Simulation summary

formula & symmetry & theory & result \\
\hline
Al1 H1 O4 Sr3 & I4/mcm, #140 & r²SCAN & density 4.65 g/cm³; energy above competing phases -24 meV/atom; cohesive energy 5.28 eV/atom \\
Au1 La3 O4 & P4/mmm, #123 & r²SCAN & density 7.06 g/cm³; energy above competing phases 77 meV/atom; cohesive energy 6.44 eV/atom \\
Co1 Ga3 Nb6(113) & Amm2, #38 & r²SCAN & surface energy 2.26 J/m² \\
Co7 Ni1 & Fm3̄m, #225 & r²SCAN & volume 10.8 Å³ per atom \\